| formula | space group | system | theory | remark | result |
|---|---|---|---|---|---|
| electron-attachment-induced cleavage of vapor-phase CF2BrI into neutral CFBrI and the atomic fluorine anion | - | - | r²SCAN-D4//ωB97X-D3(BJ) | not checked against measurements | thermodynamic threshold energy at 0 K 1.36 eV |
| gas-phase reaction [InMe2(OtBu)]2 → 2 InMe2(OtBu) | - | - | PBE0-D3(BJ) | not checked against measurements | ΔH_298K of dissociation 211.1 kJ mol⁻¹; reaction entropy at 298 K and 1 bar 228 J/(mol K) |
| zinc-blende GeSi | F-43m | Zn on Ge's site, ordered model, charge -2, no free-carrier scattering | HSE06 (partly with r²SCAN force constants) + T-matrix and Boltzmann transport | the same calculation in r2SCAN missed its lab check on dopants that give free carriers; the real, disordered material conducts heat much less well | critical defect density n_c for a 10% loss of lattice thermal conductivity (LTC) at room temperature 1.5e+19 cm^-3; critical defect density n_c for a 50% loss of lattice thermal conductivity (LTC) at room temperature 2.4e+20 cm^-3 |
| monoclinic HfO2 | P21/c | interstitial Ti, charge +1, spin 1/2, about Ci symmetry, nucleus: Ti with 6 O at 2.02 to 2.52 Å and 2 Hf at 2.51 Å, part of the defect and with the most spin | PBEsol on HSE06 geometries | not checked against measurements | ⁴⁷Ti QCC 90.1 MHz |
| Co/Si-terminated CoSi(100) with one Co atom 0.9 Å below the surface replaced by Ge | - | Ge relaxes off the site | RPBE on rescaled rev-vdW-DF2 geometries | the same calculation in rev-vdW-DF2 missed its lab check on pure metals; the clean slab may be magnetic | ΔE for host + Ge(s) → host with Ge replacing one Co + Co(s, ferromagnetic) 0.72 eV |
| Si4O5N2 (amorphous) | - | reaction Si-N + H2O → Si-OH + H-N of one molecule with one Si-N bond, at one 1.73 Å bond picked as typical, with the attacked Si bonded to 2 O and 2 N, and the leaving N to 3 Si at angles of 131° and 131° to the bond | transition-state theory on r²SCAN+rVV10 | not checked against measurements; a learned potential made the glass; may be several orders of magnitude too high; rough, as the saddle's unstable mode wasn't resolved; the attacked bond doesn't fully break; a higher saddle may lie on the way; no tunnelling or back reaction | log10(k/s⁻¹) at 25 °C, with the molecule already next to the bond -21.7; log₁₀ of the pseudo-first-order rate constant per bond in s⁻¹, in equilibrium with gas at 1 bar and 25 °C -21.7 |
| gaseous MoOCl(NEt2) | - | name: chloro(diethylamido)oxomolybdenum | ωB97X-D3(BJ) | a ground state's spin is unsure | net Hirshfeld charge on the Mo atom 0.67 e; net Hirshfeld charge on the O atom -0.35 e; net Hirshfeld charge on the Cl atom -0.28 e; total Hirshfeld charge of the N(C2H5)2 fragment -0.03 e; Mo Hirshfeld spin population 1.77; O Hirshfeld spin population -0.01 |
| gaseous TaF(OH) | - | name: fluoro(hydroxo)tantalum | ωB97X-D3(BJ) | a ground state's spin is unsure | Ta–F interatomic distance 1.901 Å; Ta–O interatomic distance 1.888 Å; angle subtended at Ta by F and O 179 deg |